Simulation summary

According to r2SCAN+D3(BJ), TiPtSSe₃ (P3m1) has an E_f of -0.92 eV atom⁻¹.
According to LAK, InGaP₂ (R3̄m) (remark: doubtful: it includes the strain energy of another functional's geometry) has an E_f of 0.03 eV atom⁻¹.
According to rVV10, MgGe₂TiO₅ (P3m1) has an E_f of -1.97 eV atom⁻¹.
According to GGA-PBE, BaZrIn₃Sn₃ (P4mm) has an E_f of -0.24 eV atom⁻¹.
At the PET-OMAD-S+D3(BJ) (machine-learned potential) level, Hf3Si3N8 (P-6) shows an E_f of -1.31 eV atom⁻¹.
According to GGA-PBEsol, DyAuSn (P6₃mc) has an E_f of -0.87 eV atom⁻¹.
According to GGA-PBE, La₂YLuO₆ (P3m1) (P3m1 ordering, 10% unlike pairs) has an E_f of -3.47 eV atom⁻¹.
At the GGA-PBEsol level, Zn2SSe (Cm) shows an E_f of -0.73 eV atom⁻¹.